At the r2SCAN on HSE06 geometries level, Mo_i in hexagonal GaN (charge +3, spin 3/2, about Cs symmetry, nucleus: Ga with 4 N at 1.81 to 2.07 Å and 1 Mo at 2.44 Å, 2.44 Å from the atom with the most spin, mean of 2 alike) (remark: the isotropic part lacks core polarization; in a test radical the isotropic part was over 25% off the all-electron value) shows an A_iso(⁶⁹Ga) of -31.4 MHz and a dipolar hyperfine coupling T(⁶⁹Ga) (A∥ = A_iso + 2T) of 2.75 MHz.